- TiSi2O6 (space group C2), uniaxial [010] strain of -1%: PBEsol cell volume per atom 14.6 Å^3/atom